{"compound": "SrMg2PtGe", "space_group": "I4mm", "system": "neutral Ge vacancy, 25-atom cell", "method": "GGA-PBEsol", "DOS near EF (about ±0.4 eV) [states/eV per atom]": 0.424}
{"compound": "Rb2NaHgF6 (rubidium sodium mercury fluoride)", "space_group": "Fm-3m, cubic", "method": "HSE", "remark": "doubtful: the cells may differ in a second way, such as a distortion that only some of them made, so their differences needn't come from the stated change", "DOS near EF (about ±0.4 eV) [states/eV per atom]": 0.491}
{"compound": "Rh3Pd intermetallic", "space_group": "I4/mmm, tetragonal", "system": "neutral rhodium vacancy (VRh) (site 2 of 2), supercell of 32 atoms", "method": "r²SCAN", "DOS near EF (about ±0.4 eV) [states/eV per atom]": 1.474}
{"compound": "ordered MoP0.75As1.25", "space_group": "Cm, monoclinic", "method": "r2SCAN+rVV10", "DOS near EF (about ±0.4 eV) [states/eV per atom]": 0.310}
{"compound": "TiAl2 intermetallic", "space_group": "Cmmm, orthorhombic", "system": "ruthenium substituting for aluminum (RuAl) (site 1 of 3), 6.25% Ru-doped", "method": "optB88-vdW", "DOS near EF (about ±0.4 eV) [states/eV per atom]": 0.583}
{"compound": "TiPdGe (titanium palladium germanide)", "space_group": "P-62m, hexagonal", "system": "antimony substituting for palladium (SbPd), 16.7% Sb-doped", "method": "vdW-DF-cx", "DOS near EF (about ±0.4 eV) [states/eV per atom]": 0.726}
{"compound": "WVO4", "space_group": "P-421m", "system": "Nb substituting for W, 25% Nb", "method": "LDA", "DOS near EF (about ±0.4 eV) [states/eV per atom]": 0.563, "spin polarisation of the electronic states near the Fermi level [%]": 29.42, "largest atomic spin magnetic moment [Bohr magnetons]": 1.819}
{"compound": "Ba2MgSbO6", "space_group": "Fm-3m, cubic", "system": "silicon substituting for antimony (SiSb), 1/4 substitution", "method": "r2SCAN+rVV10+SOC", "remark": "doubtful: the average over energy may be far from the value at the Fermi level itself, and can even change the other way", "DOS near EF (about ±0.4 eV) [states/eV per atom]": 0.607}
{"compound": "CaCu2O3 (calcium copper oxide)", "space_group": "Pmmn, orthorhombic", "system": "gallium substituting for copper (GaCu), 1/16 substitution", "method": "SOGGA", "DOS near EF (about ±0.4 eV) [states/eV per atom]": 0.299}
{"compound": "SrCaBi6", "space_group": "P4/mmm", "system": "Ge substituting for Bi (next to 8 Bi and 4 Sr), 1 in 24", "method": "r²SCAN", "remark": "doubtful", "DOS near EF (about ±0.4 eV) [states/eV per atom]": 0.487}
{"compound": "CoPt3Se8 (cobalt platinum selenide)", "space_group": "R-3m, rhombohedral", "method": "TPSS", "DOS near EF (about ±0.4 eV) [states/eV per atom]": 0.383}
{"compound": "TaPd2", "space_group": "Immm", "system": "Sn substituting for Ta, 1 in 9", "method": "GGA-PBEsol", "DOS near EF (about ±0.4 eV) [states/eV per atom]": 0.586}